Cu6Zn3Sn3Se4S8 [Cm] | r2SCAN | modulus of rigidity (G) 30 GPa | elastic modulus 79 GPa
Pr3Pd2Ge3 [Cmcm] | r2SCAN | modulus of rigidity (G) 40 GPa | elastic modulus 102 GPa
BaPdGe2 [Pmmn] | r2SCAN | modulus of rigidity (G) 21 GPa | elastic modulus 56 GPa
CuAl2Se4 [I-4] | r2SCAN+rVV10 | modulus of rigidity (G) 12 GPa | elastic modulus 33 GPa
ScRu4Ga3 [Im-3m] | r2SCAN | modulus of rigidity (G) 93 GPa | elastic modulus 242 GPa
Li2BaSiS4 [I-42m] | r2SCAN+rVV10 | modulus of rigidity (G) 25 GPa | elastic modulus 63 GPa
LaZnAl [P63mc] | r2SCAN | modulus of rigidity (G) 42 GPa | elastic modulus 104 GPa
Sc2IrIn [Fm-3m] | r2SCAN | modulus of rigidity (G) 40 GPa | elastic modulus 108 GPa
RbGe3As3 [Pnma] | r2SCAN | modulus of rigidity (G) 12 GPa | elastic modulus 28 GPa
PtSeS [P3m1] | r2SCAN | modulus of rigidity (G) 22 GPa | elastic modulus 54 GPa
MgIn2S4 [Imma] | r2SCAN | modulus of rigidity (G) 29 GPa | elastic modulus 77 GPa
padmaite (BiPdSe) | r2SCAN+rVV10 | modulus of rigidity (G) 32 GPa | elastic modulus 87 GPa
MgB [R-3m] | r2SCAN | modulus of rigidity (G) 65 GPa | elastic modulus 159 GPa
scheelite-type ScVO4 [I41/a] | r2SCAN | modulus of rigidity (G) 52 GPa | elastic modulus 142 GPa
LiCdPO4 [Pna21] | r2SCAN | modulus of rigidity (G) 35 GPa | elastic modulus 92 GPa
MnGaGeO5 [Pnnm] | r2SCAN+U | modulus of rigidity (G) 57 GPa | elastic modulus 147 GPa
CaAu4Al2 [I4/mmm] | r2SCAN | modulus of rigidity (G) 30 GPa | elastic modulus 82 GPa
K4CdO3 [Cc] | r2SCAN | modulus of rigidity (G) 9 GPa | elastic modulus 25 GPa
CuMg14HgO16 [Pmmm] | r2SCAN+U | modulus of rigidity (G) 107 GPa | elastic modulus 264 GPa
Cs2ZrSe3 [Cmcm] | r2SCAN | modulus of rigidity (G) 9 GPa | elastic modulus 23 GPa
Ce2Ni3ZnSi4 [P-4m2] | r2SCAN | modulus of rigidity (G) 76 GPa | elastic modulus 183 GPa
KRh2As2 [I4/mmm] | r2SCAN+rVV10 | modulus of rigidity (G) 35 GPa | elastic modulus 87 GPa
BaSb [P-62m] | r2SCAN | modulus of rigidity (G) 15 GPa | elastic modulus 39 GPa
Hf4CoN2 [Cmcm] | r2SCAN | modulus of rigidity (G) 128 GPa | elastic modulus 318 GPa